First-principles data

* titanium zinc carbide (Ti6ZnC4) (No. 63): r2SCAN meta-GGA reflectance at a wavelength of 450 nm 47 %, reflectance at a wavelength of 550 nm 45 %, reflectance at a wavelength of 633 nm 45 %, reflectance at a wavelength of 650 nm 46 %
* C14H11Cl2NO (No. 2): r2SCAN+rVV10 NN H–N separation 1.01 Å, NN C–H separation 1.08 Å, NN C–O separation 1.23 Å, NN C–N separation 1.36 Å, nearest-neighbour C–C distance 1.38 Å, NN C–Cl separation 1.73 Å